We ran HSE06 + transition-state theory with r2SCAN prefactors on H_i in amorphous InGaZnO$_{4}$ with a low mass density of 5.53 g/cm³ (simulation cell of 168 atoms, sample ID 4) (remark: a learned potential made the glass; the activation energy is too high, to judge by measurements; corrected for the glass's own relaxation) and found that its activation energy of the defect's diffusivity (charge +1, 100 to 400 °C) is 1.24 eV and its log10 of the diffusivity's Arrhenius prefactor in cm²/s (charge +1, 100 to 400 °C) is -1.9.